Crystal, Symmetry, Functional, Result
orthorhombic cerium tin sulfide Ce₂SnS₅, No. 55, DFT-r2SCAN, atomic volume 22.2 Å³ per atom
monoclinic silver tantalum oxide AgTa₃O₈, No. 15, DFT-r2SCAN, magnetization M 0.00 Bohr magnetons per atom
monoclinic calcium bismuth fluoride Ca₂BiF, No. 14, r²SCAN+rVV10, ΔHf -2.27 eV atom⁻¹
monoclinic CsMoO₃(OH), No. 14, DFT-r2SCAN, magnetization M 0.00 Bohr magnetons per atom